LAK on r²SCAN geometries run on amorphous indium-gallium oxide (3:1 In:Ga), O atom (bonded to 3 In and 1 Ga at 2.04 to 2.24 Å), defect-free, quenched sample 6 (remark: such values missed their lab check; a learned potential made the glass) finished: quadrupole coupling C_Q of ¹⁷O = -2.43 MHz
G0W0@ωB97X-D3(BJ)//ωB97X-D3(BJ) run on gaseous Ge(OH)(hfac), name: (hexafluoroacetylacetonato)(hydroxo)germanium finished: binding energy of occupied level 1 (counted from the highest, with levels of like energy grouped) = 10.1 eV, binding energy of occupied level 2 (counted from the highest, with levels of like energy grouped) = 10.4 eV, binding energy of occupied level 3 (counted from the highest, with levels of like energy grouped) = 11.5 eV, binding energy of occupied level 4 (counted from the highest, with levels of like energy grouped) = 12.0 eV, binding energy of occupied level 5 (counted from the highest, with levels of like energy grouped) = 13.0 eV, binding energy of occupied level 6 (counted from the highest, with levels of like energy grouped) = 14.1 eV
HSE06 on r²SCAN geometries run on extra Fe atom in organosilicate glass (SiCOH) with one methyl group to each Si, Fermi level at mid-gap (remark: not checked against measurements; the glass is a bond-switching model; a higher charge may be more stable) finished: most stable charge state = 1 e
r²SCAN ΔSCF on r²SCAN+rVV10 geometries run on adsorbate-free Ge(100) with buckled Ge-Ge dimers in a p(2×2) arrangement, N atom (in C6H14N; bonded to 2 C, and to Ge of the surface) of the adsorbed product of the step SiH3(NiPr2) → SiH3* + NiPr2*, coverage 0.78 per nm² (remark: its lab check passed, but had no case like this; the product may have lower forms) finished: core-level N 1s binding energy (from the vacuum level of the adsorbate-free surface, calibrated to one measured line) = 402.32 eV
HSE06-D3(BJ)//r²SCAN+rVV10 with a CCSD(T) cluster correction run on Si(110) with a monolayer of F (one on each outermost Si atom), etch step H(g) → H (on the site's own Si), with none of the surface's bonds parted (the first reaction of H• near the Si-Si chain bond of (*Si)(*SiF)2SiF), 1.25 nm² cell (remark: not checked against measurements) finished: reaction energy (from the separated reactants to the product) = -0.35 eV
rev-vdW-DF2 run on 4-layer stack of GaSe in AbbA CaaC AccA CbbC stacking, sites lettered from the bottom, anions in capitals (remark: not checked against measurements) finished: lattice constant (fixed at the lone layer's) = 3.783 Å, electrostatic potential step (vacuum above minus below) = 0.0 mV, out-of-plane 2D polarization (positive upward) = 0.000 pC/m
DD-PBE0 on HSE06 geometries run on baddeleyite-type HfO2, Lu-W pair (Lu_Hf–W_Hf), charge 0, spin 1/2, about C1 symmetry, nucleus: O with 1 W at 1.96 Å, 1 Hf at 2.04 Å and 1 Lu at 2.17 Å, 1.96 Å from the atom with the most spin finished: isotropic ¹⁷O hyperfine coupling a = 1.51 MHz, axial ¹⁷O hyperfine coupling b (A∥ = a + 2b) = -4.32 MHz, quadrupole coupling eQVzz/h of ¹⁷O = -2.96 MHz, net spin on the atom (in its Voronoi cell) = 0.028 electrons
binary-encounter-Bethe (BEB) theory on G0W0 levels//ωB97X-D3(BJ) run on gaseous PO2F, name: fluorodioxophosphorus (remark: not checked against measurements) finished: total electron-impact ionization cross section at 15 eV = 0.143 Å², total electron-impact ionization cross section at 20 eV = 1.12 Å², total electron-impact ionization cross section at 30 eV = 3.11 Å², total electron-impact ionization cross section at 50 eV = 5.23 Å², total electron-impact ionization cross section at 70 eV = 6.05 Å², total electron-impact ionization cross section at 100 eV = 6.34 Å²